Cmce Ga(001) on Pmn21 Cu2MgSiS4(110) by r²SCAN+rVV10 -> shortest interfacial contact distance 2.45 Å, interface dipole potential -0.36 eV